When a silicon-on-carbon antisite in 4H-silicon carbide (P6₃mc) (4H polytype, charge +1, spin 1/2, on the quasi-cubic site of C, about C1 symmetry, nucleus: Si with 3 C at 1.85 to 1.87 Å and 1 Si at 2.22 Å, 2.22 Å from the atom with the most spin) is calculated with DD-PBE0 on HSE06 geometries (remark: the isotropic part lacks core polarization), the isotropic ²⁹Si hyperfine coupling a is -2.83 MHz and the axial ²⁹Si hyperfine coupling b (A∥ = a + 2b) is -17.3 MHz.
When a defect pair of fluorine at an interstitial site and gold on a lattice site in silicon (Si) (charge +1, spin 1/2, about Cs symmetry, nucleus: Si with 4 Si at 2.34 to 2.36 Å, 5.79 Å from the atom with the most spin) is calculated with PBEsol on HSE06 geometries (remark: the isotropic part lacks core polarization), the isotropic ²⁹Si hyperfine coupling a is -11.8 MHz and the axial ²⁹Si hyperfine coupling b (A∥ = a + 2b) is -1.76 MHz.
When a defect pair of phosphorus at the silicon position and magnesium at the silicon position in quartz (silicon dioxide) (P3₂21) (charge 0, spin 1/2, about C1 symmetry, nucleus: Si with 4 O at 1.60 to 1.65 Å, 1.65 Å from the atom with the most spin) is calculated with r2SCAN on HSE06 geometries (remark: HSE06, which gave the structure, may spread the hole too far; the isotropic part lacks core polarization), the isotropic ²⁹Si hyperfine coupling a is 30.7 MHz and the axial ²⁹Si hyperfine coupling b (A∥ = a + 2b) is -0.73 MHz.
We ran PBEsol on HSE06 geometries on a defect pair of a nitrogen vacancy and phosphorus at the silicon position in beta-silicon nitride (charge +1, spin 1/2, on the N site with 3 Si at a mean 1.74 Å, about C1 symmetry, nucleus: Si with 4 N at 1.73 Å, 5.89 Å from the atom with the most spin) (remark: this charge is never the stable one; the isotropic part lacks core polarization) and found that its isotropic ²⁹Si hyperfine coupling a is -16.1 MHz and its axial ²⁹Si hyperfine coupling b (A∥ = a + 2b) is -1.48 MHz.